rVV10 predicts that Se$_{3}$TeZn$_{4}$ (#25) (sheared by +3.6% between the [100] and [001] axes) has an E$_{strain}$ of 1.414 meV per atom and a σ$_{shear}$ of 0.505 GPa.
r2SCAN gives 15R-SiC (R3m) (+1.6% biaxial strain in the (11-20) plane, other dimensions held) an E$_{strain}$ of 9.628 meV per atom and a mean in-plane normal stress in the tension-positive convention of 9.042 GPa.